Al5C3N (space group P63/mmc), B on C's site, site 2a at 0 0 0 by r2SCAN with HSE06 band edges (remark: further charges may be stable) => unpaired-electron count n_unp at a net charge of 0 1, unpaired-electron count n_unp at a net charge of -1 0.00
monoclinic Ba2MgSi2O7 (space group C2/c), F substitutional on O (F_O), site 8f at 0.11 0.13 0.13 by r2SCAN with HSE06 band edges => unpaired-electron count n_unp at a net charge of +1 0.00, unpaired-electron count n_unp at a net charge of 0 1, unpaired-electron count n_unp at a net charge of -1 0.00